DFT results

DFT (r2SCAN) run on Ta4FeP [P4/mcc] finished: average on-site IFC (Ta) = 188 N/m, average on-site IFC (Fe) = 155 N/m, average on-site IFC (P) = 189 N/m
DFT (r2SCAN) run on KLa2TaO6 [C2/m, no. 12] finished: average on-site IFC (K) = 52 N/m, average on-site IFC (La) = 198 N/m, average on-site IFC (Ta) = 663 N/m, average on-site IFC (O) = 181 N/m
r²SCAN+rVV10 run on PdGeO4 [C2/m] finished: average on-site IFC (Pd) = 681 N/m, average on-site IFC (Ge) = 377 N/m, average on-site IFC (O) = 262 N/m
DFT (r2SCAN) run on Na6O(SO4)2 [Fm-3m, no. 225] finished: average on-site IFC (Na) = 58 N/m, average on-site IFC (S) = 1248 N/m, average on-site IFC (O) = 330 N/m
DFT (r2SCAN) run on Sr6Ge5N2 [Pmmn, no. 59] finished: average on-site IFC (Sr) = 79 N/m, average on-site IFC (Ge) = 119 N/m, average on-site IFC (N) = 140 N/m
DFT (r2SCAN) run on CuF3 [P6_322, no. 182] finished: average on-site IFC (Cu) = 364 N/m, average on-site IFC (F) = 140 N/m
DFT (r2SCAN) run on CaP [P-62m] finished: average on-site IFC (Ca) = 88 N/m, average on-site IFC (P) = 118 N/m
r²SCAN+rVV10 run on CrO3 [Ama2, no. 40] finished: average on-site IFC (Cr) = 943 N/m, average on-site IFC (O) = 300 N/m
r²SCAN+rVV10 run on CH4N3Rb [Pnma, no. 62] finished: average on-site IFC (Rb) = 38 N/m, average on-site IFC (C) = 846 N/m, average on-site IFC (N) = 643 N/m, average on-site IFC (H) = 255 N/m
DFT (r2SCAN) run on CaHf(AsO4)2 [I-4m2, no. 119] finished: average on-site IFC (Ca) = 195 N/m, average on-site IFC (Hf) = 291 N/m, average on-site IFC (As) = 797 N/m, average on-site IFC (O) = 277 N/m
r²SCAN+rVV10 run on Rb2CoSe2 [Ibam] finished: average on-site IFC (Rb) = 31 N/m, average on-site IFC (Co) = 109 N/m, average on-site IFC (Se) = 83 N/m
DFT (r2SCAN) run on Sr2Re6S11 [R-3c, no. 167] finished: average on-site IFC (Sr) = 43 N/m, average on-site IFC (Re) = 520 N/m, average on-site IFC (S) = 164 N/m
r²SCAN+U run on Co10Ge3O16 [R-3m, no. 166] finished: average on-site IFC (Co) = 180 N/m, average on-site IFC (Ge) = 490 N/m, average on-site IFC (O) = 209 N/m
r²SCAN+U run on BaFe(SeO4)2 [P-1] finished: average on-site IFC (Ba) = 65 N/m, average on-site IFC (Fe) = 148 N/m, average on-site IFC (Se) = 931 N/m, average on-site IFC (O) = 253 N/m
DFT (r2SCAN) run on LaRuGe [P4/nmm] finished: average on-site IFC (La) = 84 N/m, average on-site IFC (Ru) = 173 N/m, average on-site IFC (Ge) = 149 N/m
DFT (r2SCAN) run on anti-Ruddlesden-Popper Na4OI2 finished: average on-site IFC (Na) = 42 N/m, average on-site IFC (O) = 98 N/m, average on-site IFC (I) = 32 N/m
DFT (r2SCAN) run on Ca2SnO2S2 [C2/m, no. 12] finished: average on-site IFC (Ca) = 110 N/m, average on-site IFC (Sn) = 290 N/m, average on-site IFC (O) = 186 N/m, average on-site IFC (S) = 91 N/m
DFT (r2SCAN) run on SrLaMgTaO6 [Pc, no. 7] finished: average on-site IFC (Sr) = 120 N/m, average on-site IFC (La) = 174 N/m, average on-site IFC (Mg) = 170 N/m, average on-site IFC (Ta) = 520 N/m, average on-site IFC (O) = 190 N/m
r²SCAN+rVV10 run on KBa4Sb3O [I4/mcm, no. 140] finished: average on-site IFC (K) = 30 N/m, average on-site IFC (Ba) = 68 N/m, average on-site IFC (Sb) = 67 N/m, average on-site IFC (O) = 73 N/m
DFT (r2SCAN) run on BaRhSbO6 [P312, no. 149] finished: average on-site IFC (Ba) = 73 N/m, average on-site IFC (Rh) = 609 N/m, average on-site IFC (Sb) = 503 N/m, average on-site IFC (O) = 207 N/m
r²SCAN+U run on Mg2NiTa2O8 [C2/c] finished: average on-site IFC (Mg) = 187 N/m, average on-site IFC (Ni) = 172 N/m, average on-site IFC (Ta) = 589 N/m, average on-site IFC (O) = 242 N/m
r²SCAN+rVV10 run on C5H5ClCuN2O3 [C2/c, no. 15] finished: average on-site IFC (Cu) = 202 N/m, average on-site IFC (C) = 823 N/m, average on-site IFC (O) = 466 N/m, average on-site IFC (N) = 665 N/m, average on-site IFC (H) = 243 N/m, average on-site IFC (Cl) = 67 N/m
DFT (r2SCAN) run on chalcopyrite CuAlS2 [I-42d] finished: average on-site IFC (Cu) = 62 N/m, average on-site IFC (Al) = 203 N/m, average on-site IFC (S) = 176 N/m
r²SCAN+rVV10 run on CrPSeS3 [C2/m, no. 12] finished: average on-site IFC (Cr) = 189 N/m, average on-site IFC (P) = 336 N/m, average on-site IFC (Se) = 160 N/m, average on-site IFC (S) = 158 N/m
DFT (r2SCAN) run on KGaCr2O8 [C2/m, no. 12] finished: average on-site IFC (K) = 31 N/m, average on-site IFC (Ga) = 249 N/m, average on-site IFC (Cr) = 1009 N/m, average on-site IFC (O) = 281 N/m
DFT (r2SCAN) run on Y2Ag2SeS3 [Cm, no. 8] finished: average on-site IFC (Ag) = 45 N/m, average on-site IFC (Y) = 110 N/m, average on-site IFC (Se) = 106 N/m, average on-site IFC (S) = 101 N/m
DFT (r2SCAN) run on LiBa4Sb3O12 [Im-3m, no. 229] finished: average on-site IFC (Li) = 22 N/m, average on-site IFC (Ba) = 111 N/m, average on-site IFC (Sb) = 552 N/m, average on-site IFC (O) = 176 N/m
DFT (r2SCAN) run on SrVO3Cl [Pnma, no. 62] finished: average on-site IFC (Sr) = 72 N/m, average on-site IFC (V) = 639 N/m, average on-site IFC (O) = 247 N/m, average on-site IFC (Cl) = 63 N/m
DFT (r2SCAN) run on NaGeO(AsO4) [C2/c] finished: average on-site IFC (Na) = 62 N/m, average on-site IFC (Ge) = 405 N/m, average on-site IFC (As) = 785 N/m, average on-site IFC (O) = 279 N/m
DFT (r2SCAN) run on LaNbO4 [P2/c, no. 13] finished: average on-site IFC (La) = 199 N/m, average on-site IFC (Nb) = 544 N/m, average on-site IFC (O) = 197 N/m
r²SCAN+rVV10 run on Cs5Nb2S4Br9 [Immm, no. 71] finished: average on-site IFC (Cs) = 29 N/m, average on-site IFC (Nb) = 322 N/m, average on-site IFC (S) = 198 N/m, average on-site IFC (Br) = 53 N/m
DFT (r2SCAN) run on Rb2Ti6O13 [C2/m, no. 12] finished: average on-site IFC (Rb) = 57 N/m, average on-site IFC (Ti) = 367 N/m, average on-site IFC (O) = 210 N/m